Hf1 Mg5 Rh6 [Cmmm, No. 65] by r2SCAN → DOS at the Fermi level 0.38 per eV per atom
Cd1 Cl6 Ir1 K1 [P312, No. 149] by r²SCAN+rVV10 → number of electrons in occupied 3p states per Cl atom 5.5, occupied Cl 3p band center relative to the valence band maximum -3.02 eV